Calculated properties

We ran HSE06 ΔSCF on r2SCAN+rVV10 geometries on a surface Hf atom (bonded to 5 O, and to Cl of the adsorbate; 1.6 Å below the adsorbate-free surface's top heavy atom) beside intact adsorbed WCl6 on hydroxyl-covered monoclinic HfO$_2$(-111) with OH densities of 2.3 nm⁻² (terminal) and 2.3 nm⁻² (bridging) (adsorption density 0.76 nm⁻²) (remark: its lab check passed, but had no case like this; its calibration, in a metal, may not carry over; at best metastable, as a reacted form is lower; a bond of the surface opens; less sure for a transition metal in a compound) and found that its binding energy E$_b$ of the hafnium 4f7/2 level with respect to the vacuum level of the surface without adsorbates (calibrated to one measured line) is 21.51 eV.